Computed values

AM05 predicts that MgScSi2 in P4/mmm (on the lattice of MgScGe2) has a lowest optical phonon at the zone centre (negative if imaginary) of 122.8 cm⁻¹.

DFT (r2SCAN) gives AgCuHgGeSe4 in I-4 (remark: without LO-TO splitting) a highest zone-center phonon frequency of 260 cm-1.

hybrid DFT (HSE06) gives ordered Hg0.25Zn0.75Se0.75Te0.25 in P3m1 a computed band gap of 1.09 eV.

r2SCAN+SOC gives Mn4C5 in I4/m a net magnetic moment of 0.84 μB/atom.

SG4 predicts that CsInS2 in I-4m2 has a mean electron effective mass of 0.24 m_e.

revTPSS gives VGeP in P4/nmm a computed band gap of 0.00 eV.

DFT (PBEsol) gives Na2TaBiO6 in Fm-3m (remark: doubtful) a hole mass (harmonic mean over directions) of 1.546 m_e.

rev-vdW-DF2 gives LiInSeS in I212121 a hole mass (harmonic mean over directions) of 0.482 m_e.